First-principles data

RPBE//rev-vdW-DF2 predicts that the reaction CH3N(CH3)CHO* → CH3N(CH3)CO* + H* on Cu(111) (remark: not checked against measurements) has a reaction energy (each species adsorbed separately) of 0.52 eV.

optB88-vdW//r2SCAN+rVV10 gives the reaction [C2H5O]* + HfCl4 → Cl* + [C2H5O]HfCl3 at a full inhibitor layer of ethanol (bound by EtOH + OH* → C2H5O* + H2O; 4.1 per nm²), less one molecule per cell, on OH-terminated amorphous TiO2 (4.1 OH nm⁻²) (1.46 nm² cell) (remark: not checked against measurements; one patch of a glass that a learned potential made) a reaction energy (from the separated reactants to the separated products) of -0.06 eV.

rev-vdW-DF2 gives the reaction star-C4* → CCC* + C* on Al/Ni-terminated NiAl(110) (star-C4: three bare carbon atoms around a fourth) (remark: not checked against measurements) a reaction energy (each species adsorbed separately) of -1.21 eV.

HSE06-D3(BJ)//r2SCAN+rVV10 gives the reaction O-H* + O-Hf(NEtMe)3* → (O)2Hf(NEtMe)2* + HNEtMe (later ligand exchange; following O-H* + Hf(NEtMe)4 → O-Hf(NEtMe)3* + HNEtMe; the grafted Hf is bonded to two O of the surface) on amorphous InGaZnO4 with 6.9 OH per nm² (1.16 nm² cell) (remark: not checked against measurements; may be largely strain; one patch of a glass that a learned potential made; other bonds change too) a reaction energy (to the separated products) of 2.34 eV and a desorption energy of the gaseous product of 2.34 eV.

optB88-vdW//rev-vdW-DF2 predicts that NH2_ad + O_ad → NH_ad + OH_ad on TaN(10-11) (ε phase, N-terminated) (remark: not checked against measurements) has a reaction energy (each species adsorbed separately) of 0.49 eV.

ωB97M-V//r2SCAN+rVV10 predicts that the reaction Mo(CO)6 → Mo(CO)5* + CO on amorphous SiO2 with 4.1 Si-CH3 per nm² (1.45 nm² cell) (remark: not checked against measurements; may include the release of crowding strain; one patch of a glass that a learned potential made; the slab may have a lower form) has a reaction energy (from the separated reactants to the adsorbed products) of 0.31 eV, a reaction energy (from the separated reactants to the separated products) of 0.51 eV and a desorption energy of the gaseous product of 0.20 eV.

optB88-vdW//rev-vdW-DF2 gives the reaction Co(EtCp)* + O* → Co* + cyclo[C(CH2CH3)(O)CHCHCHCH]* on Co(0001) (remark: this method puts whole depositions too far uphill) a reaction energy (each species adsorbed separately) of 1.43 eV.

rev-vdW-DF2 predicts that the reaction CNH2* → NH2* + C* on Rh(111) precovered with 4.0 C per nm² (1.01 nm² cell) (remark: not checked against measurements) has a reaction energy (each species adsorbed separately) of 0.93 eV.

rev-vdW-DF2 gives CH3C(O)CHC(CH2)O(a) → CH3C(O)CHC(CH)O(a) + H(a) on the Si-terminated (111) face of CoSi2 (remark: not checked against measurements) a reaction energy (each species adsorbed separately) of -0.04 eV.

rev-vdW-DF2 gives the elementary step CCCC* → CCC* + C* on the Si-terminated (111) surface of C54-TiSi2 (remark: not checked against measurements; the surface itself rearranges) a reaction energy (each species adsorbed separately) of -0.51 eV.

r2SCAN+rVV10//rev-vdW-DF2 predicts that the dissociation step *Al(CH3)2Cl2 → *Al(CH3)Cl2 + *CH3 on the Al-terminated (001) facet of theta-phase CuAl2 (remark: this method puts whole depositions too far uphill) has a reaction energy (each species adsorbed separately) of -0.03 eV.

RPBE//rev-vdW-DF2 gives H loss from SiHN(C(CH3)(NCH3))(CH3)* to give SiN(C(CH3)(NCH3))(CH3)* + H* on the Ir(111) facet (remark: not checked against measurements) a reaction energy (each species adsorbed separately) of -0.26 eV.

r2SCAN+rVV10 predicts that the reaction AlMe3 → C3H8Al* + H* (by C-H scission; AlMe3 = trimethylaluminium) at a full inhibitor layer of (dimethylamino)trimethylsilane (bound by SiMe3(NMe2) → SiC5H14N* + ½ H2; 1.9 per nm²) on bare Ru(0001) surface (1.57 nm² cell) (remark: not checked against measurements; the inhibitors move aside, over an unknown barrier) has a reaction energy (from the separated reactants to the adsorbed products) of -1.98 eV.

r2SCAN+rVV10 gives the etch step *Sr + *OH + HBr(g) → *Sr-Br + H2O(g) (HBr turning OH into H2O, with its Br going to Sr; once the site has reacted with 1 HBr) on SrTiO3(001) (tetragonal phase, SrO termination, no adsorbates) (1.21 nm² cell) (remark: not checked against measurements; other bonds change too) a reaction energy (from the separated reactants to the separated products, at the best site found) of -1.05 eV.

optB88-vdW//rev-vdW-DF2 gives CHCO(a) → CHC(a) + O(a) on the Mo(111) facet (remark: not checked against measurements) a reaction energy (each species adsorbed separately) of -1.09 eV.

rev-vdW-DF2 gives Si3H8* + F* → SiH3SiH2SiH2* + HF* on Si-terminated RhSi(011) (MnP-type, b < a < c) (remark: not checked against measurements) a reaction energy (each species adsorbed separately) of 0.40 eV.

rev-vdW-DF2//r2SCAN+rVV10 predicts that the reaction O-H* + Ru(tmm)(CO)3 → O-Ru(CO)3(tmm·H)* (Ru(tmm)(CO)3 = tricarbonyl(trimethylenemethane)ruthenium) at a full inhibitor layer of butylphosphonic acid (bound by BuPO3H2 + OH* → PC4H10O3* + H2O; 1.4 per nm²), less one molecule per cell, on a-WO3 surface (4.1 OH nm⁻²) representing the native oxide of tungsten (1.46 nm² cell) (remark: not checked against measurements; one patch of a glass that a learned potential made) has a reaction energy (from the separated reactants to the adsorbed products) of -1.10 eV.

optB88-vdW//rev-vdW-DF2 predicts that the reaction Al(N(CH3)2)I* → Al(N(CH3)2)* + I* on Al-terminated Al3Ti(110) (remark: this method puts whole depositions too far uphill) has a reaction energy (each species adsorbed separately) of 0.81 eV.

optB88-vdW//rev-vdW-DF2 gives the surface reaction cyclo[CH(SiCl3)CHCHCHCH](ads) → Cp(ads) + SiCl3(ads) on Si-terminated hexagonal MoSi2(10-11) (remark: not checked against measurements) a reaction energy (each species adsorbed separately) of 0.28 eV.

ωB97M-V//r2SCAN+rVV10 predicts that the reaction F* + aniline → NHPh* + HF on amorphous Al2O3 with a surface F density of 7.2 nm⁻² (1.11 nm² cell) (remark: not checked against measurements; one patch of a glass that a learned potential made; the slab has a lower form) has a reaction energy (from the separated reactants to the adsorbed products) of 0.19 eV, a reaction energy (from the separated reactants to the separated products) of 0.55 eV and a desorption energy of the gaseous product of 0.36 eV.

rev-vdW-DF2 gives the dissociation of adsorbed BC into adsorbed B and C on the Si-terminated (111) surface of NiSi2 (remark: not checked against measurements) a reaction energy (each species adsorbed separately) of 1.60 eV.

r2SCAN+rVV10//rev-vdW-DF2 predicts that the reaction Al(N(CH3)2)3* + TiCl4* → Al(N(CH3)2)3Cl* + TiCl3* on Al-terminated γ-TiAl(110) (remark: this method puts whole depositions too far uphill; the energy of spin polarization is rev-vdW-DF2's; the slab's lower magnetic state isn't used) has a reaction energy (each species adsorbed separately) of 0.41 eV.

HSE06-D3(BJ)//r2SCAN+rVV10 predicts that the reaction Ru(tmm)(CO)3 → Ru(tmm)(CO)2* + CO (Ru(tmm)(CO)3 = tricarbonyl(trimethylenemethane)ruthenium) at a full inhibitor layer of CF3COOH (bound by CF3COOH + NH2* → C2O2F3* + NH3; 3.4 per nm²), less one molecule per cell, on a-Si3N4 with 4.3 NH2/nm² and 4.3 NH/nm² (1.16 nm² cell) (remark: not checked against measurements; its edge-sharing tetrahedra may be unusually reactive; one patch of a glass that a learned potential made; the slab has a lower form) has a reaction energy (from the separated reactants to the adsorbed products) of 0.62 eV and a reaction energy (from the separated reactants to the separated products) of 0.77 eV.

rev-vdW-DF2 on r2SCAN+rVV10 geometries predicts that the reaction Si-O + HCl → Si-Cl + H-O of one molecule with one Si-O bond in fluorinated silicate glass (SiOF) containing 7 at.% F (Si36F8O68 cell) (lowest found in a search over such bonds) (remark: the same calculation in r2SCAN+rVV10 missed its lab check on reaction energies; the glass is a bond-switching model) has a reaction energy (from the free gas and the empty glass, negative if favourable) of -0.22 eV.